Calculated properties

Calculations on Sr4Ca3 in I4/mmm with PBEsol yield a bulk modulus of 14 GPa. With PET-OMat-S (machine-learned potential), we obtain for SnAu2BaSe4 in I222 a bulk modulus of 25 GPa. With MACE-MPA-0 (machine-learned potential), we obtain for Nb6ON5 in I4/mmm a bulk modulus of 230 GPa. With PBEsol, we obtain for Ni2RhPdAsP in P4mm a bulk modulus of 205 GPa.